Calculated properties

HSE06 run on Si(110) surface covered with SiO₂, Si dangling bond (backed by three Si, a centre of the Pb family) with added H near the interface, 0.8 Å from interface 2 on the Si side (remark: one site in one model) finished: integrated spin density in charge state 0 = 0.00 μB